Computed values

RhSi (rhodium silicide) (Pnma), Ti interstitial migration, short axis b, intermediate axis a, long axis c
functional: r²SCAN
QTAIM charge of Ti in the ground-state configuration: 1.49 e
μ(Ti) in the lowest-energy state: 0 μB
defect-induced volume change upon relaxation, lowest-energy state: 19.8 Å³
closest Ti-Rh contact in the lowest-energy structure: 2.27 Å
closest Ti-Si contact in the lowest-energy structure: 2.52 Å